* SiO2 on the polar faces of 4H-SiC, Si vacancy (charge +1; spin moment 1 μB; 1.4 Å into the 4H-SiC from the interface at the C face (000-1) of 4H-SiC; nearest its centre are C at 0.5 Å, C at 1.6 Å and C at 1.7 Å) in a stack: PBEsol on HSE06 geometries (remark: atoms' shifts narrowly missed their lab check; one small model of the interface; atoms move off their sites) initial-state Si 2p binding-energy shift caused by the defect (one atom 2.9 Å from the defect's centre, the higher in value of 2 sorts there) 0.59 eV, initial-state Si 2p binding-energy shift caused by the defect (one atom 3.0 Å from the defect's centre, the 3rd highest in value of 3 sorts there) 0.32 eV, initial-state Si 2p binding-energy shift caused by the defect (mean over 2 atoms 3.0 Å from the defect's centre, the 2nd highest in value of 3 sorts there) 0.47 eV, initial-state Si 2p binding-energy shift caused by the defect (one atom 3.0 Å from the defect's centre, the highest in value of 3 sorts there) 0.55 eV, initial-state O 1s binding-energy shift caused by the defect (one atom 3.0 Å from the defect's centre) 0.64 eV, initial-state Si 2p binding-energy shift caused by the defect (one atom 3.1 Å from the defect's centre, the lower in value of 2 sorts there) 0.29 eV